First-principles data

Calculations on Cs2RuRh3Sb4 (C222) with PBEsol yield a bulk modulus of 40 GPa. Calculations on Rb2PbTi2O6 (I4/mmm) with r²SCAN yield a bulk modulus of 79 GPa. With r²SCAN+rVV10, we obtain for Tm4MgC2S2Br2 (P-3m1) a bulk modulus of 61 GPa. Calculations on Ba3In2Sn2Br2 (P63/mmc) with r²SCAN+rVV10 yield a bulk modulus of 33 GPa. Calculations on LiTi5O8 (C2/m) with r²SCAN yield a bulk modulus of 109 GPa. With r²SCAN, we obtain for CaBeAlPN4 (P31) a bulk modulus of 181 GPa. With r²SCAN+rVV10, we obtain for CsScC6Te2 (P21/m) a bulk modulus of 50 GPa. With r²SCAN, we obtain for MgBe2(PO4)2 (P21/c) a bulk modulus of 109 GPa. With r²SCAN, we obtain for Ho6Ni16Si7 (Fm-3m) a bulk modulus of 157 GPa. Calculations on lutetium pyrogermanate (Lu2Ge2O7) (C2/m) with r²SCAN yield a bulk modulus of 142 GPa. With r²SCAN+rVV10, we obtain for Ta5MoTe4 (Cmmm) a bulk modulus of 70 GPa. With r²SCAN, we obtain for Ba2Rh2Cu4P5 (I4/mmm) a bulk modulus of 85 GPa. With r²SCAN, we obtain for YBiO3 (R-3) a bulk modulus of 38 GPa. Calculations on Cs4SnGeSi2 (C2/c) with r²SCAN+rVV10 yield a bulk modulus of 16 GPa. With r²SCAN, we obtain for HfTa2Co9 (R-3m) a bulk modulus of 226 GPa. With r²SCAN+rVV10, we obtain for KNiGe (P4/nmm) a bulk modulus of 26 GPa.